First-principles data

formula, symmetry, method, result
AuSeBr, Pnma, r²SCAN+rVV10, hole mass (along b) 0.29 m_e; hole mass (along c) 0.57 m_e; hole mass (along a) 0.77 m_e
LuSr2SbO6, R-3, r2SCAN, hole mass (in the ab plane) 2.0 m_e; hole mass (along c) 1.4 m_e